Calculated properties

formula & case & method & q$_{Bader}$(Y) [e] & site-projected moment of Y (Hirshfeld scheme) [Bohr magnetons] & total magnetisation [Bohr magnetons] & nearest-neighbor Y–S distance [Å] & nearest-neighbor Y–W distance [Å] \\
\hline
isolated Y atom on defective free-standing ML 1H-WS$_{2}$ (one V_S, upper S sublayer) & where it lands from below & r2SCAN+rVV10 & 1.35 & 1.01 & 3 & 2.59 & 3.37 \\